DFT results

formula; space group; case; theory; result; lab value
ZrNbW2N4; #25; (001)-plane biaxial strain: -1%; PET-OMat-S (machine-learned potential); "strain energy E_s 3.881 meV/atom; average in-plane stress (σ_xx + σ_yy)/2 (tensile > 0) -5.808 GPa"; -
Cs3As (cesium arsenide); #225; at 2 GPa; PBE; calculated E_g 0.89 eV; -
Mg2ZnO3; C2/m; -1% biaxial strain in the (001) plane; PBEsol; "m_h* (harmonic average over directions) 1.436 m_e; strain energy E_s 2.169 meV/atom; average in-plane stress (σ_xx + σ_yy)/2 (tensile > 0) -3.447 GPa"; -
wurtzite gallium antimonide; -; wurtzite starting geometry; PBEsol; formation energy -0.12 eV/atom; GaSb (F-43m): formation enthalpy -41.8 kJ/mol (298 K)